Computed values

Within r2SCAN+rVV10, the reaction SnH4(g) → SnH3* + H* (dissociative adsorption) at the two atoms of one dimer (bare Ge and bare Ge) on clean Ge(001) 2×1 (in-plane supercell area 2.56 nm²) is found to have a length of the new Sn-Ge bond in the product of 2.61 Å and a length of the new H-Ge bond in the product of 1.54 Å.